DFT results

## bixbyite yttrium oxide, Al_Y defect, charge +1, spin 1/2, on the Y site with 6 O at a mean 2.28 Å, about C1 symmetry, nucleus: Y with 6 O at 2.21 to 2.35 Å, 2.32 Å from the atom with the most spin
DD-PBE0 on HSE06 geometries results
remark: the isotropic part lacks core polarization
isotropic part of the ⁸⁹Y hyperfine tensor: 5.97 MHz
axial component b of the ⁸⁹Y hyperfine tensor (where A∥ = a + 2b): -0.13 MHz